DFT results

With HSE06-D3(BJ)//r²SCAN+rVV10 with a ωB97M-V cluster correction, we obtain for the etch step (*O)3SiF + H2O(g) → (*O)2SiF(OH) + *OH (H2O breaking the Si-O back bond) on α-cristobalite SiO2(101) with 4.9 NH2 per nm² (1.63 nm² cell) (remark: not checked against measurements; the surface is metastable, as it has a lower form) an adsorption energy ΔE$_{ads}$ of the unreacted species (more negative = more strongly bound) of -0.49 eV and a product energy minus the sum of the isolated reactant energies of -0.13 eV.